First-principles data

RPBE//rev-vdW-DF2 predicts that (CH3)3CNH2 adsorbed on Ru(0001) already carrying 5.9 Cl adatoms per square nanometre (supercell area of 1.02 nm²) (remark: the same calculation in rev-vdW-DF2 missed its lab check on clean surfaces) has an adsorption energy (negative if bound) of 0.00 eV and a change in adsorption energy from the clean surface (positive if weaker) of 0.31 eV.
r2SCAN+rVV10//rev-vdW-DF2 predicts that Ir(EtCp)(CO)2 adsorbed on Ir(111) precovered with 5.6 NH per nm² (supercell area of 1.61 nm²) (remark: the same calculation in rev-vdW-DF2 missed its lab check on clean surfaces; the layer rearranges into a higher form than its reference, and a lower one may exist; an adsorbate's ring lies on the surface, and has nearly left its metal; the layer has a lower arrangement that the search missed; the search may have missed a lower arrangement of the layer) has an adsorption energy (negative if bound) of -3.30 eV and a change in adsorption energy from the clean surface (positive if weaker) of 0.91 eV.
r2SCAN+rVV10//rev-vdW-DF2 predicts that chd adsorbed on Mo(110) precovered with 1.8 CH2CHCHCH2 per nm² (1.12 nm² cell, chd: 1,3-cyclohexadiene) (remark: the same calculation in rev-vdW-DF2 missed its lab check on clean surfaces; the layer has a lower arrangement that the search missed) has an adsorption energy (negative if bound) of -2.70 eV and a change in adsorption energy from the clean surface (positive if weaker) of 0.34 eV.